gas-phase dissociative ionization e⁻ + GeF4(PMe3) → GeF3(PMe3) + F⁺ + 2 e⁻ by B2GP-PLYP-D3(BJ)//ωB97X-D3(BJ) (remark: not checked against measurements) → thermochemical onset at 0 K 22.60 eV
e + WHCl2 → H + WCl2+ + 2e (dissociative ionization, gas phase) by CCSD(T)//ωB97X-D3(BJ) (remark: not checked against measurements) → thermochemical onset at 0 K 10.93 eV
electron-induced dipolar dissociation of gaseous TaHCl into H⁻ and TaCl⁺ by ωB97M-V//ωB97X-D3(BJ) (remark: not checked against measurements; a ground state's spin is unsure) → thermochemical onset at 0 K 9.62 eV
the gas-phase dissociative electron attachment e⁻ + BMe2(OCH2CF3) → BMe2⁻ + OCH2CF3 by B2GP-PLYP-D3(BJ)//ωB97X-D3(BJ) (remark: not checked against measurements) → thermochemical onset at 0 K 5.93 eV
gas-phase DEA channel CF3CH2OCF2CHF2 + e⁻ → CHF2CF2OCH2⁻ + CF3, parent molecule: 1,1,2,2-tetrafluoroethyl 2,2,2-trifluoroethyl ether by ωB97M-V//ωB97X-D3(BJ) (remark: not checked against measurements) → thermochemical onset at 0 K 3.02 eV
gas-phase ion-pair formation e⁻ + Si(allyl)Cl3 → Si(allyl)Cl2⁺ + Cl⁻ + e⁻ by B2GP-PLYP-D3(BJ)//ωB97X-D3(BJ) (remark: not checked against measurements) → thermochemical onset at 0 K 8.21 eV
dissociative electron attachment to gas-phase SeCl(NH2) forming NH2⁻ and SeCl by r2SCAN-D4//ωB97X-D3(BJ) (remark: not checked against measurements) → thermochemical onset at 0 K 1.96 eV
gas-phase dissociative electron attachment e⁻ + RhCp(CO)(PF3) → RhCp(PF3)⁻ + CO by B2GP-PLYP-D3(BJ)//ωB97X-D3(BJ) (remark: not checked against measurements) → thermochemical onset at 0 K 0.81 eV
electron-induced dipolar dissociation of gaseous TaH4 into H⁻ and TaH3⁺ by PBE0-D3(BJ)//ωB97X-D3(BJ) (remark: not checked against measurements) → thermochemical onset at 0 K 10.12 eV
the gas-phase dissociative ionization e⁻ + ZrCl2(OMe) → ZrCl2⁺ + OCH3 + 2 e⁻ by ωB97M-V//ωB97X-D3(BJ) (remark: not checked against measurements) → thermochemical onset at 0 K 12.43 eV
gas-phase dissociative electron attachment e⁻ + GeH3(tBu) → GeH2(tBu) + H⁻ by CCSD(T)//ωB97X-D3(BJ) (remark: not checked against measurements) → thermochemical onset at 0 K 2.90 eV
gas-phase ion-pair formation e⁻ + SnCl2(OtBu) → SnCl(OtBu)⁺ + Cl⁻ + e⁻ by ωB97M-V//ωB97X-D3(BJ) (remark: not checked against measurements) → thermochemical onset at 0 K 7.21 eV
dissociative attachment process e + CH2Cl → H⁻ + CHCl in the gas phase by r2SCAN-D4//ωB97X-D3(BJ) (remark: not checked against measurements; a ground state's spin is unsure) → thermochemical onset at 0 K 3.73 eV
gas-phase DEA channel GeCl2(NH3) + e⁻ → GeCl2⁻ + NH3 by B2GP-PLYP-D3(BJ)//ωB97X-D3(BJ) (remark: not checked against measurements) → thermochemical onset at 0 K -0.57 eV
dissociative attachment process e + AlFCl → F⁻ + AlCl in the gas phase by B2GP-PLYP-D3(BJ)//ωB97X-D3(BJ) (remark: not checked against measurements) → thermochemical onset at 0 K 1.28 eV
gas-phase dissociative ionization e⁻ + (SiMe2OMe)2O → (CH3)2SiOSi(CH3)2OCH3⁺ (rearranged) + OCH3 + 2 e⁻, parent molecule: 1,3-dimethoxytetramethyldisiloxane by ωB97M-V//ωB97X-D3(BJ) (remark: not checked against measurements) → thermochemical onset at 0 K 9.90 eV
the gas-phase ion-pair formation e⁻ + GaMe2(NHMe) → GaMe2⁻ + NHMe⁺ (rearranged) + e⁻ by ωB97M-V//ωB97X-D3(BJ) (remark: not checked against measurements) → thermochemical onset at 0 K 8.62 eV
gas-phase electron-impact dissociative ionization InF2I + e⁻ → I⁺ + InF2 + 2e⁻ by r2SCAN-D4//ωB97X-D3(BJ) (remark: not checked against measurements) → thermochemical onset at 0 K 12.92 eV
the gas-phase dissociative ionization e⁻ + HfCl3 → HfCl2⁺ + Cl + 2 e⁻ by PBE0-D3(BJ)//ωB97X-D3(BJ) (remark: not checked against measurements) → thermochemical onset at 0 K 12.64 eV
electron-induced dipolar dissociation of gaseous AsH2(OH) into H⁻ and AsH(OH)⁺ by PBE0-D3(BJ)//ωB97X-D3(BJ) (remark: not checked against measurements) → thermochemical onset at 0 K 10.63 eV
electron-induced dipolar dissociation of gaseous SbHCl into Cl⁻ and SbH⁺ by ωB97M-V//ωB97X-D3(BJ) (remark: not checked against measurements) → thermochemical onset at 0 K 8.15 eV
gas-phase dissociative electron attachment e⁻ + iPr-amd → (CH3)2CHNC(CH3)N⁻ + iPr, parent molecule: the neutral radical of the N,N'-diisopropylacetamidinato ligand by B2GP-PLYP-D3(BJ)//ωB97X-D3(BJ) (remark: not checked against measurements) → thermochemical onset at 0 K 1.14 eV
e + ScCl2(NCO) → Cl + ScCl(NCO)+ + 2e (dissociative ionization, gas phase) by r2SCAN-D4//ωB97X-D3(BJ) (remark: not checked against measurements) → thermochemical onset at 0 K 12.03 eV
the gas-phase ion-pair formation e⁻ + ClNO2 → ClNO⁺ (as loosely held pieces) + O⁻ + e⁻ by CCSD(T)//ωB97X-D3(BJ) (remark: not checked against measurements) → thermochemical onset at 0 K 11.98 eV